[DFT (r2SCAN)] orthorhombic InNi2Te (Pbcm): a = 8.000 Å, length of lattice vector b = 6.807 Å, cell parameter along the c axis = 5.119 Å
[DFT (r2SCAN)] Zr6Fe3Al8Ni (C2), close pair (remark: not the ground state): a = 15.67 Å, length of lattice vector b = 9.036 Å, cell parameter along the c axis = 9.929 Å, minimum Ni–Ni separation = 2.618 Å